DFT results

| Formula | Case | Theory | Remark | Highest H vibrational frequency in the harmonic approximation [cm^-1] | q_Bader(H) [e] |
|---|---|---|---|---|---|
| interstitial hydrogen in amorphous indium gallium zinc oxide (In:Ga:Zn = 2:1:3) | q = -1, d(H–Zn) = 1.55, 1.75, 1.92 Å, shortest d(H–O) = 2.13 Å | r2SCAN | a learned potential made the glass; this method's wavenumbers just missed their lab check | 2003 | -0.42 |
| interstitial hydrogen in amorphous indium gallium zinc oxide (In:Ga:Zn = 1:4:1) | -1 charge state, H–Ga and H–Zn bond lengths 1.66 and 1.91 Å, shortest H···O distance 2.47 Å | r2SCAN | a learned potential made the glass; this method's wavenumbers just missed their lab check | 1532 | -0.48 |
| H at an interstitial site in low-density amorphous InGaZnO4, ρ = 5.53 g cm⁻³ | charge state -1, H bonded to two Zn atoms (1.62 and 1.70 Å), closest O 2.48 Å away from H | r2SCAN | a learned potential made the glass; this method's wavenumbers just missed their lab check | 1611 | -0.40 |
| hydrogen-occupied oxygen vacancy (one H) in a-In-Ga-Zn-O, metal atomic ratio In:Ga:Zn = 3:2:1 | total charge +1, r(H–Ga) = 1.75 Å, r(H–In) = 2.16 and 2.36 Å, r_min(H···O) = 2.44 Å | r2SCAN | a learned potential made the glass; this method's wavenumbers just missed their lab check | 1204 | -0.48 |